Formula  Symmetry  Theory  Remark  Mixing enthalpy with respect to C222 TiMo2Ge6 and C222 TiMo2Si6 [meV per atom]
TiMo2Si5Ge  C2, No. 5  r²SCAN-L  doubtful: it includes the strain energy of another functional's geometry  16.38